DFT results

Crystal; Space group; Case; Theory; Remark; Lattice constant a [angstrom]; Lattice parameter b [angstrom]; c [angstrom]; Average nearest-neighbor distance at the 6-coordinate dopant site [angstrom]; Relative change in volume per atom [%]
CoFeNiO4; No. 74; Zn substituting for Ni, substituted fraction x = 1/4; GGA-PBEsol; doubtful; 5.696; 5.726; 8.167; 2.050; 1.102